Computed values

the insertion of P(NH2) into H3Si-SiH3 by CCSD(T) (PySCF, basis: cc-pV(T+d)Z) -> singlet-triplet gap of the attacker -5.49 kJ/mol